Simulation summary

crystal & case & method & remark & result \\
\hline
wurtzite Al0.67Sc0.33N with Ca on 4.17% of the cation sites and O on 4.17% of the anion sites & stress-free, one quasi-random Al30Sc16Ca2N46O2 cell, single domain & DFT (LDA) & not checked against measurements & piezoelectric tensor component e33 3.26 C m⁻²; piezoelectric tensor component e31 -0.88 C m⁻²; piezoelectric tensor component e15 -0.25 C m⁻²; effective e31 of a clamped film -3.61 C m⁻² \\
ZrO2:Sr (Pca2₁, 3.12% cation-site substitution, 1.56% of O sites vacant for charge balance) & (111) film at -3% biaxial strain, one quasi-random Zr31SrO63 cell, single domain, axis 1 the long one and 3 along the polarization as counted from fluorite & DFT (r2SCAN) & not checked against measurements & piezoelectric tensor component e33 -2.61 C m⁻²; piezoelectric tensor component e31 -1.31 C m⁻²; piezoelectric tensor component e32 -2.61 C m⁻²; piezoelectric tensor component e15 -0.16 C m⁻²; piezoelectric tensor component e24 0.76 C m⁻² \\
wurtzite-type GaN with indium substituted on 8.33% of the cation sites & (0001) film at +1% biaxial strain, one quasi-random Ga44In4N48 cell, single domain & DFT (r2SCAN) & not checked against measurements & piezoelectric tensor component e33 0.90 C m⁻²; piezoelectric tensor component e31 -0.33 C m⁻²; piezoelectric tensor component e15 -0.24 C m⁻²; effective e31 of a clamped film -0.56 C m⁻² \\
Hf0.5Zr0.5O2:Gd (Pca2₁, 6.25% cation-site substitution, 1.56% of O sites vacant for charge balance) & (111) film at -3% biaxial strain, one quasi-random Hf15Zr15Gd2O63 cell, single domain, axis 1 the long one and 3 along the polarization as counted from fluorite & DFT (r2SCAN) & not checked against measurements & piezoelectric tensor component e33 -2.04 C m⁻²; piezoelectric tensor component e31 -0.78 C m⁻²; piezoelectric tensor component e32 -1.89 C m⁻²; piezoelectric tensor component e15 -0.13 C m⁻²; piezoelectric tensor component e24 0.87 C m⁻² \\
wurtzite Al0.67Sc0.33N with Gd on 2.08% of the cation sites & stress-free, one quasi-random Al31Sc16GdN48 cell, single domain & DFT (r2SCAN) & not checked against measurements & piezoelectric tensor component e33 2.43 C m⁻²; piezoelectric tensor component e31 -0.69 C m⁻²; piezoelectric tensor component e15 -0.25 C m⁻²; effective e31 of a clamped film -2.21 C m⁻² \\
ZrO2:Tm (Pca2₁, 18.8% cation-site substitution, 4.69% of O sites vacant for charge balance) & stress-free, one quasi-random Zr26Tm6O61 cell, single domain, axis 1 the long one and 3 along the polarization as counted from fluorite & hybrid DFT (HSE06) & not checked against measurements; the polar phase is strongly distorted; functionals disagree widely & piezoelectric tensor component e33 0.26 C m⁻² \\
Hf0.5Zr0.5O2:Ca (Pca2₁, 6.25% cation-site substitution, 3.12% of O sites vacant for charge balance) & (001) film at 0% biaxial strain, one quasi-random Hf15Zr15Ca2O62 cell, single domain, axis 1 the long one and 3 along the polarization as counted from fluorite & DFT (LDA) & not checked against measurements & piezoelectric tensor component e33 -1.30 C m⁻²; piezoelectric tensor component e31 -0.46 C m⁻²; piezoelectric tensor component e32 -1.46 C m⁻²; piezoelectric tensor component e15 -0.04 C m⁻²; piezoelectric tensor component e24 0.67 C m⁻² \\
wurtzite GaN with Yb on 33.3% of the cation sites & stress-free, one quasi-random Ga32Yb16N48 cell, single domain & r2SCAN+rVV10 & not checked against measurements & piezoelectric tensor component e33 1.86 C m⁻²; piezoelectric tensor component e31 -0.62 C m⁻²; piezoelectric tensor component e15 -0.31 C m⁻²; effective e31 of a clamped film -1.65 C m⁻² \\
wurtzite AlN alloyed with Zn and V at 16.7% and 8.33% of the cation sites, respectively & stress-free, one quasi-random Al36Zn8V4N48 cell, single domain & DFT-PBEsol & not checked against measurements; the gap is narrow, which makes responses unsure & piezoelectric tensor component e33 1.48 C m⁻²; piezoelectric tensor component e31 -0.52 C m⁻²; piezoelectric tensor component e15 -0.25 C m⁻²; effective e31 of a clamped film -1.04 C m⁻² \\
wurtzite-type AlN with scandium substituted on 41.7% of the cation sites & stress-free, one quasi-random Al28Sc20N48 cell, single domain & DFT-PBEsol & functionals disagree widely & piezoelectric tensor component e33 3.17 C m⁻² \\
HfO2:Sc (Pca2₁, 18.8% cation-site substitution, 4.69% of O sites vacant for charge balance) & stress-free, one quasi-random Hf26Sc6O61 cell, single domain, axis 1 the long one and 3 along the polarization as counted from fluorite & DFT-PBEsol & not checked against measurements; the polar phase is strongly distorted; a more distorted form of the stress-free polar phase is lower; functionals disagree widely & piezoelectric tensor component e33 0.54 C m⁻² \\
wurtzite-type ZnS with magnesium substituted on 8.33% of the cation sites & stress-free, one quasi-random Zn44Mg4S48 cell, single domain & DFT (r2SCAN) & not checked against measurements & piezoelectric tensor component e33 0.21 C m⁻²; piezoelectric tensor component e31 -0.16 C m⁻²; piezoelectric tensor component e15 -0.12 C m⁻²; effective e31 of a clamped film -0.22 C m⁻² \\
polar orthorhombic (Pca21) HfO2 with Y on 6.25% of the cation sites, Gd on 6.25% of the cation sites and compensating vacancies on 3.12% of the O sites & stress-free, one quasi-random Hf28Y2Gd2O62 cell, single domain, axis 1 the long one and 3 along the polarization as counted from fluorite & r2SCAN+rVV10 & not checked against measurements & piezoelectric tensor component e33 -0.85 C m⁻²; piezoelectric tensor component e31 -0.39 C m⁻²; piezoelectric tensor component e32 -1.12 C m⁻²; piezoelectric tensor component e15 0.15 C m⁻²; piezoelectric tensor component e24 0.64 C m⁻² \\
wurtzite AlN with Zn on 4.17% of the cation sites and Sn on 4.17% of the cation sites & stress-free, one quasi-random Al44Zn2Sn2N48 cell, single domain & hybrid DFT (HSE06) & not checked against measurements & piezoelectric tensor component e33 1.51 C m⁻²; piezoelectric tensor component e31 -0.60 C m⁻²; piezoelectric tensor component e15 -0.34 C m⁻²; effective e31 of a clamped film -1.04 C m⁻² \\
wurtzite-type Ga0.75Sc0.25N with lanthanum substituted on 12.5% of the cation sites & stress-free, one quasi-random Ga30Sc12La6N48 cell, single domain & DFT (r2SCAN) & not checked against measurements & piezoelectric tensor component e33 1.78 C m⁻²; piezoelectric tensor component e31 -0.56 C m⁻²; piezoelectric tensor component e15 -0.35 C m⁻²; effective e31 of a clamped film -1.49 C m⁻² \\
wurtzite AlN alloyed with Mg and Zr at 8.33% and 8.33% of the cation sites, respectively & (0001) film at -3% biaxial strain, one quasi-random Al40Mg4Zr4N48 cell, single domain & r2SCAN+rVV10 & not checked against measurements & piezoelectric tensor component e33 1.29 C m⁻²; piezoelectric tensor component e31 -0.82 C m⁻²; piezoelectric tensor component e15 -0.58 C m⁻²; effective e31 of a clamped film -1.23 C m⁻² \\
In-doped wurtzite AlN (16.7% of cations replaced), dopants in full columns along [0001] & stress-free, Al40In8N48 cell, single domain & hybrid DFT (HSE06) & not checked against measurements & piezoelectric tensor component e33 1.43 C m⁻²; piezoelectric tensor component e31 -0.60 C m⁻²; piezoelectric tensor component e15 -0.35 C m⁻²; effective e31 of a clamped film -1.02 C m⁻² \\
ZrO2:Ti (Pca2₁, Ti on 6.25% of cation sites) & stress-free, one quasi-random Zr30Ti2O64 cell, single domain, axis 1 the long one and 3 along the polarization as counted from fluorite & DFT (r2SCAN) & not checked against measurements & piezoelectric tensor component e33 -1.96 C m⁻²; piezoelectric tensor component e31 -3.15 C m⁻²; piezoelectric tensor component e32 -2.52 C m⁻²; piezoelectric tensor component e15 -0.53 C m⁻²; piezoelectric tensor component e24 0.66 C m⁻² \\
ZrO2:Ce (Pca2₁, Ce on 6.25% of cation sites) & (001) film at -3% biaxial strain, one quasi-random Zr30Ce2O64 cell, single domain, axis 1 the long one and 3 along the polarization as counted from fluorite & DFT (LDA) & not checked against measurements; functionals disagree widely & piezoelectric tensor component e33 -0.98 C m⁻² \\
Lu/Ta co-substituted Pca2₁ HfO2 (Lu on 12.5% of cation sites, Ta on 12.5% of cation sites) & stress-free, one quasi-random Hf24Lu4Ta4O64 cell, single domain, axis 1 the long one and 3 along the polarization as counted from fluorite & DFT (r2SCAN) & not checked against measurements & piezoelectric tensor component e33 -1.32 C m⁻²; piezoelectric tensor component e31 -2.10 C m⁻²; piezoelectric tensor component e32 -1.51 C m⁻²; piezoelectric tensor component e15 -0.34 C m⁻²; piezoelectric tensor component e24 0.67 C m⁻² \\
Hf0.5Zr0.5O2:Sr (Pca2₁, 3.12% cation-site substitution, 1.56% of O sites vacant for charge balance) & (111) film at -3% biaxial strain, one quasi-random Zr16Hf15SrO63 cell, single domain, axis 1 the long one and 3 along the polarization as counted from fluorite & r2SCAN+rVV10 & not checked against measurements & piezoelectric tensor component e33 -2.61 C m⁻²; piezoelectric tensor component e31 -1.16 C m⁻²; piezoelectric tensor component e32 -2.24 C m⁻²; piezoelectric tensor component e15 -0.12 C m⁻²; piezoelectric tensor component e24 0.70 C m⁻² \\
wurtzite-type GaN with scandium substituted on 33.3% of the cation sites & (0001) film at -2% biaxial strain, one quasi-random Ga32Sc16N48 cell, single domain & r2SCAN+rVV10 & not checked against measurements & piezoelectric tensor component e33 1.10 C m⁻²; piezoelectric tensor component e31 -0.63 C m⁻²; piezoelectric tensor component e15 -0.39 C m⁻²; effective e31 of a clamped film -1.14 C m⁻² \\
wurtzite AlN alloyed with Ca and Ti at 8.33% and 8.33% of the cation sites, respectively & (0001) film at +2% biaxial strain, one quasi-random Al40Ca4Ti4N48 cell, single domain & r2SCAN+rVV10 & not checked against measurements & piezoelectric tensor component e33 2.18 C m⁻²; piezoelectric tensor component e31 -0.45 C m⁻²; piezoelectric tensor component e15 -0.18 C m⁻²; effective e31 of a clamped film -1.45 C m⁻² \\
HfO2:Ca (Pca2₁, 3.12% cation-site substitution, 1.56% of O sites vacant for charge balance) & (001) film at 0% biaxial strain, one quasi-random Hf31CaO63 cell, single domain, axis 1 the long one and 3 along the polarization as counted from fluorite & DFT-PBEsol & not checked against measurements & piezoelectric tensor component e33 -1.22 C m⁻²; piezoelectric tensor component e31 -1.33 C m⁻²; piezoelectric tensor component e32 -1.38 C m⁻²; piezoelectric tensor component e15 -0.20 C m⁻²; piezoelectric tensor component e24 0.62 C m⁻² \\